Calculated properties

| Formula | Symmetry | Case | Theory | Remark | Result |
|---|---|---|---|---|---|
| ordered TiRhAs0.5P0.5 | P-4m2 | - | DFT-r2SCAN | - | Debye temperature derived from elastic moduli 398.9 K |
| ordered KTe0.5Se1.5(001) surface | P2_1/c | d_slab = 18.8 Å | DFT-PBEsol | - | conduction band minimum below the vacuum level 3.55 eV |
| Sr4PbS5(100) surface | I4/mmm | d_slab = 6.3 Å | PET-MAD-S 1.6 (machine-learned potential) | - | surface energy per unit area 0.95 J/m² |
| wolframite-type ScTaO4 | - | selenium substitutional on scandium, 1 of 4 replaced | DFT-PBEsol | doubtful: the result may have an error that comes from the set-up or the analysis | largest single-site spin moment (m_max) 0.259 μ_B |
| NaSrGaF6 | P312 | oxygen substitutional on fluorine, O doping level: 16.7% | SCAN | - | computed E_LUMO − E_HOMO 2.211 eV |
| Cu2Ag4Au2Al | Cm | - | r2SCAN+D3(BJ)-ATM+SOC | doubtful: it includes the strain energy of another functional's geometry | ΔE_mix vs. Cm Ag4Au4Al and Cm Cu4Ag4Al -10.06 meV atom⁻¹ |
| TiMo2RuN4(11-20) surface | P-3m1 | d_slab = 7.1 Å | DFT-HSE06 | doubtful: it includes the strain energy of another functional's geometry | surface energy per unit area 2.31 J/m² |
| Sr3PbO5 | P-43m | - | DFT-PBEsol | - | enthalpy of formation -2.10 eV/atom |